When rubidium thallium barium bromide (RbTlBa2Br6) [R3, No. 146] is calculated with SOGGA11-X, the calculated minimum direct band gap is 6.617 eV. When In2O3 [Pbcn] (+0.75% uniaxial strain along [010]) is calculated with sX-LDA, the calculated minimum direct band gap is 2.248 eV. In the lab, unstrained In2O3 (cubic, Ia-3) shows a band gap of 2.8 eV (direct). When ZnMgSeS [P1, No. 1] (-2.4% equibiaxial strain in (001)) is calculated with PBEsol, the calculated minimum direct band gap is 1.728 eV. When tetragonal KN3 [I4/mcm] is calculated with r2SCAN0, the calculated minimum direct band gap is 6.512 eV. We ran r²SCAN on strontium gallium tantalate [C2/m, No. 12] (lattice parameters set to Sr2InTaO6 values) and found that its calculated minimum direct band gap is 4.302 eV. We ran sX-LDA on Al6NP5 [P3m1, No. 156] and found that its calculated minimum direct band gap is 0.959 eV. We ran MN15-L on Hg3Zn3S5Se [P3m1] and found that its calculated minimum direct band gap is 0.986 eV. We ran r2SCAN+D3(BJ) on boron monoselenide [P-3m1, No. 164] (lattice parameters set to BS values) and found that its calculated minimum direct band gap is 3.715 eV. When zinc silicate-III (-1% equibiaxial strain in (010)) is calculated with DD-PBE0, the calculated minimum direct band gap is 6.295 eV. Measurements on unstrained Zn2SiO4 (willemite, R-3) find a band gap of 5.4 eV. We ran PBEsol on Al2BPAs2 [P3m1] (-0.5% biaxial strain in the (0001) plane) and found that its calculated minimum direct band gap is 0.321 eV. We ran LDA on Zr3S3SeTe2 [Cm] (-1.5% biaxial strain in the (001) plane) and found that its calculated minimum direct band gap is 0.222 eV. When Sr6SiGeO2 [Imm2, No. 44] is calculated with revPBE0, the calculated minimum direct band gap is 1.294 eV. We ran PBEsol on Zn2Mg2S3Te [Amm2, No. 38] (-3.6% uniaxial strain parallel to [010]) and found that its calculated minimum direct band gap is 0.988 eV. When AuC2N3 [Cmcm] (+1.2% biaxial strain in the (001) plane) is calculated with rVV10, the calculated minimum direct band gap is 2.298 eV. When cesium potassium selenide (Cs3KSe2) [P-4m2, No. 115] is calculated with HSE06, the calculated minimum direct band gap is 2.652 eV. When AlGaHgSeTe3 [P1, No. 1] is calculated with HSE06, the calculated minimum direct band gap is 1.847 eV. We ran HSE06 on potassium indium bromide (K3In2Br5) [I4/mmm, No. 139] (applied [110]–[001] shear of +1.12%) and found that its calculated minimum direct band gap is 2.517 eV, its energy relative to the unstrained structure is 0.062 meV per atom and its shear stress σ_s is 0.047 GPa. When GeSi5 [Imm2] (+3% uniaxial strain along [001]) is calculated with GFN1-xTB (tight binding), the calculated minimum direct band gap is 0.873 eV. When potassium sodium lead bromide (KNaPb2Br6) [R3, No. 146] (+0.8% uniaxial strain parallel to [1-100]) is calculated with HSE06, the calculated minimum direct band gap is 3.538 eV. We ran HSE06 on rhombohedral aluminium carbide and found that its calculated minimum direct band gap is 2.906 eV. We ran PBEsol on LiNbIrGa [F-43m] and found that its calculated minimum direct band gap is 1.181 eV. We ran HISS+SOC on ScAgS2 [R-3m] and found that its calculated minimum direct band gap is 3.408 eV. When CuSiAsS [R3m] is calculated with PBEsol+D3, the calculated minimum direct band gap is 0.276 eV. We ran RS-DDH on barium strontium oxide (BaSrO4) [Cmmm, No. 65] (+0.5% equibiaxial strain in (100)) and found that its calculated minimum direct band gap is 5.491 eV.